DFT results

- Ag3SbSe4 (I-42m): r2SCAN+rVV10 (remark: has imaginary modes; without LO-TO splitting) ω_max(Γ) 228 1/cm
- orthorhombic VO (Pmmn), 300 K: r2SCAN+U single-grain lattice thermal conductivity κl (a axis, 100 nm grain) 39 W/(m K), single-grain lattice thermal conductivity κl (b axis, 100 nm grain) 31 W/(m K), phonon thermal conductivity in the c direction inside one 100 nm grain 27 W/(m K)
- monoclinic Cd2Sn2Sb3P (C2), free carriers (electrons): r2SCAN + SOC (remark: The undoped crystal's own electrons and holes change the coefficient by 10 μV/K or more up to 10¹⁸ per cm³ at 600 K and up to 10¹⁹ at 900 K, and the second set's often at heavier doping and lower temperature too. Those values hang on the gap, and on giving electrons and holes the same relaxation time. r2SCAN usually makes a gap too narrow. HSE06 gives these bands a gap of 0.26 eV) Seebeck coefficient at 300 K and a carrier concentration of 1e+18 cm⁻³ -85 μV K⁻¹, Seebeck coefficient at 300 K and a carrier concentration of 1e+19 cm⁻³ -42 μV K⁻¹
- triclinic InPSeS3 (P1), free carriers (electrons): HSE06 + SOC Seebeck coefficient at 300 K and a carrier concentration of 1e+18 cm⁻³ -524 μV K⁻¹, Seebeck coefficient at 300 K and a carrier concentration of 1e+19 cm⁻³ -329 μV K⁻¹, Seebeck coefficient at 300 K and a carrier concentration of 1e+20 cm⁻³ -155 μV K⁻¹, Seebeck coefficient at 300 K and a carrier concentration of 1e+21 cm⁻³ -62 μV K⁻¹
- tetragonal MgBeSn2As4 (I-4), 300 K: r2SCAN+rVV10 phonon thermal conductivity 16 W/(m K), kL (no isotope scattering) 17 W/(m K), phonon thermal conductivity for a grain size of 100 nm 5.9 W/(m K), phonon thermal diffusivity 10 mm²/s, CV/V 1.53 MJ/(m³ K), heat-capacity-weighted anharmonic phonon linewidth as a percentage of frequency 0.57
- tetragonal TaO(AsO4) (P4/n), 300 K: DFT-r2SCAN 50% thermal conductivity accumulation frequency 67 1/cm, 90% thermal conductivity accumulation frequency 246 1/cm
- Ca3Ni3PdO8 (R-3m): r2SCAN+U one-dimensional r.m.s. amplitude of vibration of calcium atoms at 298 K 0.073 Å, one-dimensional r.m.s. amplitude of vibration of nickel atoms at 298 K 0.067 Å, one-dimensional r.m.s. amplitude of vibration of palladium atoms at 298 K 0.053 Å, one-dimensional r.m.s. amplitude of vibration of oxygen atoms at 298 K 0.071 Å
- triclinic Ba3As2O6 (P-1): DFT-r2SCAN (remark: without LO-TO splitting) ω_max(Γ) 750 1/cm